Calculated properties

crystal & space group & functional & remark & result \\
\hline
orthorhombic Zn$_{7}$Cu$_{5}$Hf & Imm2 & r²SCAN & - & zz component of the Hf electric-field-gradient tensor in its principal axis system 6.00 ×10²¹ V/m²; asymmetry parameter of the electric field gradient at Hf 0.28; absolute value of eQV_zz/h at the hafnium nucleus 489 MHz; max. NQR freq. (Hf) 104 MHz \\
rhombohedral VMgO$_{2}$ & R-3m & r2SCAN+U & - & effective mass of holes in the a–b plane 3.7 m_e; m*$_{h}$,∥c 17 m_e \\
tetragonal Sn$_{4}$CuPt$_{3}$Ca$_{2}$ & P-4m2 & r²SCAN & - & mean Bader basin volume V$_{Bader}$ of Ca 15.0 Å3; mean Bader basin volume V$_{Bader}$ of Pt 28.3 Å3; mean Bader basin volume V$_{Bader}$ of Cu 17.5 Å3; mean Bader basin volume V$_{Bader}$ of Sn 22.1 Å3 \\
tetragonal SnInMg$_{2}$Ba & P4/nmm & r²SCAN & metallic, and in good metals electrons carry most of the heat & K/μ 1.55; longitudinal elastic wave velocity (v$_{l}$) 3.89 km s⁻¹; shear-wave speed c$_{s}$ 2.29 km s⁻¹; mean sound speed 2.54 km s⁻¹; T$_{D}$ 245 K; minimal lattice thermal conductivity (k$_{min}$) 0.50 W/(m·K) \\
La2PtAl6Si4 & R-3m & r²SCAN & - & CIELAB lightness 74; a* coordinate in CIELAB color space 5; b* 0.00; chroma (C*$_{ab}$) 5 \\
tetragonal SnTiY & P4/nmm & r²SCAN & - & heat of formation -0.6 eV/atom \\
Cu3SbS4 & Pmn21 & r²SCAN & - & elastic constant C$_{44}$ 26.1 GPa; elastic constant C$_{55}$ 26.2 GPa; elastic constant C$_{66}$ 29.3 GPa \\
orthorhombic Al$_{5}$Rh$_{6}$Mg & Immm & r²SCAN & - & avg. Im ε$_{inter}$ for λ from 800 to 2500 nm 20 \\
pavonite (Bi$_{3}$AgS$_{5}$) & - & r²SCAN & - & mean net atomic charge of Ag from Bader analysis 0.49 e; mean net atomic charge of Bi from Bader analysis 1.35 e; mean net atomic charge of S from Bader analysis -0.91 e \\
tetragonal NiRb$_{3}$H$_{5}$ & P4/mbm & r²SCAN & - & electron effective mass in the ab plane 1.5 m_e; electron effective mass along c 0.97 m_e \\
tetragonal Ru$_{4}$InSr$_{10}$O$_{20}$ & I4/m & r²SCAN & - & heat of formation -2.4 eV/atom \\
rhombohedral Cu$_{6}$Ti$_{2}$Sc & R-3m & r²SCAN & metallic, and in good metals electrons carry most of the heat & K/μ 2.65; longitudinal elastic wave velocity (v$_{l}$) 5.20 km s⁻¹; shear-wave speed c$_{s}$ 2.60 km s⁻¹; mean sound speed 2.92 km s⁻¹; T$_{D}$ 363 K; minimal lattice thermal conductivity (k$_{min}$) 1.0 W/(m·K) \\
monoclinic Ga$_{6}$PtMg & C2/m & r²SCAN & - & partial DOS of Pt 5d states at E$_{F}$ per eV and Pt atom 0.15; partial DOS of Ga 4s states at E$_{F}$ per eV and Ga atom 0.065; partial DOS of Ga 4p states at E$_{F}$ per eV and Ga atom 0.30 \\
hexagonal Co$_{3}$GeSi$_{2}$ & P6/mmm & r²SCAN & - & ħω_p (intraband, unscreened) 5.26 eV; lowest unscreened intraband plasma energy over electric-field directions 2.38 eV; energy of the lowest plasmon mode 21.05 eV; plasmonic FOM (−Re ε/Im ε) at 633 nm 0.14; solar-weighted absorptance of an optically thick sample 43 %; VLT (10 nm film) 35 % \\
Ti3Te2 & I4/mmm & r2SCAN+rVV10 & - & avg. Im ε$_{inter}$ for λ from 800 to 2500 nm 19 \\
monoclinic Al$_{2}$MnCoBa$_{2}$F$_{14}$ & C2/c & r2SCAN+U & - & elastic constant C$_{11}$ 109 GPa; elastic constant C$_{12}$ 61.3 GPa; elastic constant C$_{13}$ 45.2 GPa; elastic constant C$_{22}$ 128 GPa; elastic constant C$_{23}$ 48.5 GPa; elastic constant C$_{33}$ 146 GPa \\